Within hybrid DFT (HSE06), a neutral Al vacancy (next to 2 As and 2 Sb) in In4Al4As3Sb5 (Cm) (32-atom cell, from the pure elements) (remark: doubtful: it includes the strain energy of another functional's geometry) is found to have an E_f of 3.60 eV.

A neutral O monovacancy (v_O) (next to 1 Hf and 2 V) in orthorhombic V4HfTiO10 (Amm2) (48-atom cell, from the pure elements) was studied in DFT (r2SCAN) (remark: doubtful: two programs disagree under PBEsol), where its E_f equals 6.28 eV.

A neutral Si monovacancy (V_Si) in cubic Sc4Si3 (I-43d) (28-atom cell, Si-rich) was studied in PET-OMAD-S (machine-learned potential), where its E_f equals 2.21 eV.

A neutral Y monovacancy (v_Y) in scheelite-type yttrium orthovanadate (I41/a) (24-atom cell, from the pure elements) was studied in hybrid DFT (HSE06) (remark: doubtful: it includes the strain energy of another functional's geometry), where its E_f equals 16.26 eV.

A neutral O vacancy (next to 2 Sn and 1 Zn) in Sn2ZnO3 (Pmn21) (24-atom cell, from the pure elements) was studied in DFT (r2SCAN) (remark: doubtful: it includes the strain energy of another functional's geometry), where its E_f equals 3.60 eV.

Within PBEsol+D3, a neutral As monovacancy (V_As) (site 2 of 2) in monoclinic Ga5As2Sb3 (Cm) (30-atom cell, from the pure elements) (remark: doubtful: it includes the strain energy of another functional's geometry) is found to have an E_f of 2.91 eV.

A neutral I vacancy (site 2 of 2) in Na2TlBiI6 (R3) (30-atom cell, from the pure elements) was studied in r2SCAN+D3(BJ) (remark: doubtful: it includes the strain energy of another functional's geometry), where its E_f equals 2.23 eV.

A neutral Fe monovacancy (V_Fe) in wolframite-type iron(III) niobate (24-atom cell, from the pure elements) was studied in DFT (PBEsol), where its E_f equals 3.84 eV.